Within DFT-r2SCAN, LaHf$_{2}$NbO$_{8}$ (I-4, No. 82) (remark: doubtful) is found to have a hole mass (harmonic mean over directions) of 2.231 m_e.

Ta$_{5}$MoN$_{6}$ (P-6, No. 174) was studied in DFT-r2SCAN, where its resistivity from phonons at 300 K (in the basal plane) equals 65.71 μΩ cm, its resistivity from phonons at 300 K (along c) equals 70.06 μΩ cm, its electron-phonon coupling constant λ equals 0.426 and its electrons' mean free path at 300 K equals 4.441 nm.

Within PET-MAD-S 1.6+D3(BJ) (machine-learned potential), K$_{4}$InI$_{4}$Br (Cm, No. 8) is found to have a volume of 41.0 Å³ per atom.

MoTa4NbC6 (P3m1) was studied in PET-MAD-S 1.6 (machine-learned potential), where its lowest optical phonon at the zone centre (negative if imaginary) equals 65.37 cm⁻¹.

NbOI$_{2}$ (C2/m, No. 12) was studied in r2SCAN+rVV10 (remark: doubtful), where its hole mass (harmonic mean over directions) equals 1.411 m_e.

Within DFT-PBEsol, Ca$_{3}$PbF$_{8}$ (Pm-3m, No. 221) ((001) biaxial strain, ε = +0.8%) is found to have a static permittivity of 11.6.

Within DFT-r2SCAN, Sr2InO3Cl (P4/nmm) is found to have a mean electron mass of 0.37 electron masses.

HfZr$_{2}$In$_{9}$ (Fmmm, No. 69) was studied in rev-vdW-DF2, where its theoretical band gap equals 0.00 eV.